When AgCu2AuSn2 (I4mm) is calculated with GGA-PBEsol, the density of states within about 0.2 eV of the Fermi energy is 0.314 states/eV per atom, the unscreened plasma energy averaged over polarisation directions is 7.038 eV, the in-plane Drude plasma frequency is 7.639 eV, the Drude plasma energy ħω_p along the c axis is 5.646 eV, the ρ × λ (directional average) is 10.89 10⁻¹⁶ Ω m² and the ab-plane ρ × λ is 9.441 10⁻¹⁶ Ω m².